Calculated properties

* hydroxyl-terminated m-HfO2 (-111), 2.3 terminal plus 2.3 bridging OH per nm², at a HF coverage of 3.1 per nm², 1.31 nm² surface cell: r²SCAN+rVV10 mean net atomic charge (Bader) before modification, surface Hf that gains 1 added F neighbors 2.71 e, mean Bader charge of surface Hf bonded to 1 added F, after modification 2.76 e, average initial length of the Hf–O back bonds left unbroken by the modification, for surface Hf atoms that bond to 1 added F 2.117 Å, mean Hf–O back-bond length after modification, intact back bonds of surface Hf bonded to 1 added F 2.158 Å